DFT results

crystal  space group  case  method  remark  result
the gas-phase dissociative ionization e⁻ + SiF(NMe2) → SiF + NMe2⁺ + 2 e⁻  -  -  r2SCAN-D4//ωB97X-D3(BJ)  not checked against measurements; a ground state's spin is unsure; the ion is taken intact, though it has a lower isomer  thermochemical reaction threshold ΔE(0 K) 12.58 eV
boron–platinum neutral-atom pair in isolation  -  most stable electronic state found within the spin-unrestricted approach  scalar-relativistic LDA  unlike r2SCAN's  difference between the numbers of majority- and minority-spin electrons at 0.2 Å 1; difference between the numbers of majority- and minority-spin electrons at 0.25 Å 1
aqueous reaction in which the HO₂⁻ anion oxidizes the germanium–tin bond of the GeSn model cluster GeF₃-SnH₃  -  3 further explicit waters, etchant at 1 mol/L  ωB97M-V/SMD//B3LYP-D4  this method missed its lab check  electronic energy change on forming the reactant complex from the isolated reactants 5.2 kJ/mol; ΔEel(separated reactants → product complex) -485.9 kJ/mol
CH₃CH(CH₃)CH₃* decomposition to CH₃C(CH₃)CH₃* + H* over Mo/N-terminated β-Mo₂N(001)  -  -  rev-vdW-DF2  -  d(C–H) at the transition state for the bond being cleaved 1.55 Å; abs(ν_imag) at the TS, rigid slab 950 cm⁻¹; Q_ads^TS (Bader, net) -0.38 e; ΔZPE‡ (forward) -0.14 eV
polar orthorhombic (Pca21) ZrO₂ with Ti on 12.5% of the cation sites  -  fully relaxed, single Zr₂₈Ti₄O₆₄ SQS  LDA  not checked against measurements  a-axis length 5.186 Å; cell parameter b 4.971 Å; unit-cell parameter c 4.999 Å
underdense amorphous InGaZnO₄ of density 5.24 g/cm³  -  Ga atom (bonded to 4 O; 2.70 Å from the defect) at an O vacancy holding one H (charge +1; as H on metal; the missing O was bonded to 2 Ga and 1 Zn; nearest metals Ga at 1.8 Å, Zn at 2.0 Å, Ga at 2.7 Å, Zn at 3.1 Å and Zn at 3.6 Å)  HSE06 on r2SCAN geometries  such values missed their lab check; a learned potential made the glass  gallium-71 quadrupolar coupling C_Q 32.3 MHz
a-Al₂O₃ surface, no adsorbates  -  reaction Al(acnac)3* + 3 H* (on O) → Al vacancy holding 3 H + Al(acnac)3(g) (acnac = 4-iminopent-2-en-2-olate) at a top Al atom (originally bonded to 3 O), lateral cell area of 1.11 nm²  RPBE//r2SCAN+rVV10  not checked against measurements; a state may be metastable; crowded by its periodic images; one patch of a glass that a learned potential made  energy required for desorption of the etch product -0.61 eV
amorphous HfO₂ with 6.7 OH/nm²  -  reaction Hf(NMe2)4 → HfC8H24N4(H)* (in which the surface's O-H bond parts, with what it took from the surface in brackets; Hf(NMe2)4 = tetrakis(dimethylamido)hafnium) at a full inhibitor layer of ethanethiol (bound by EtSH + OH* → C2H5S* + H2O; 3.3 per nm²), less one molecule per cell,, A = 1.19 nm², P = 10 Pa  transition-state theory on HSE06-D3(BJ)//r2SCAN+rVV10  not checked against measurements; one patch of a glass that a learned potential made; the product can fall back, so it assumes a further step that takes 1 s; with estimated vibrations  log10 of the net turnover frequency in s⁻¹ at 150 °C, neglecting competing reactions 2.0; log10 of the net turnover frequency in s⁻¹ at 250 °C, neglecting competing reactions -2.4; log10 of the net turnover frequency in s⁻¹ at 350 °C, neglecting competing reactions -5.3
B2 Ti1  P6/mmm  V_B–O complex  r2SCAN+rVV10 on rescaled r2SCAN geometries  not checked against measurements  base-10 logarithm of the number of vacancies per host atom needed to bind half of the oxygen atoms at 100 °C -44.8; base-10 logarithm of the number of vacancies per host atom needed to bind half of the oxygen atoms at 400 °C -25.1; base-10 logarithm of the number of vacancies per host atom needed to bind half of the oxygen atoms at 800 °C -16.1
H* on Si-precovered, Ni/Si-terminated NiSi(111) (10.4 Si*/nm²)  -  simulation cell of 1.16 nm² in the surface plane  r2SCAN+rVV10//rev-vdW-DF2  the same calculation in rev-vdW-DF2 missed its lab check on clean surfaces  E_form (ref. H₂(g)) -0.88 eV; change in adsorbate binding energy from the clean surface (positive = weakened, negative = strengthened) -0.14 eV
zincblende AlP  F-43m  Sb-on-P substitution (SbP)  DD-RSH-CAM  not converged with the cell's size  emission FWHM at 300 K for electron capture in charge state +1 0.33 eV
pristine (0001) facet of β-phase Si₃N₄  -  Cl atom (bonded to Zr, and to Si of the surface; one of 3 alike) of intact adsorbed ZrCl4, adsorbate coverage of 0.67 per nm²  HSE06 ΔSCF on r2SCAN+rVV10 geometries  not checked against measurements; the surface is metastable, as it has a lower form  Cl 2p3/2 BE shift (reference: Cl attached to Zr in ZrCl₄ vapor) -0.66 eV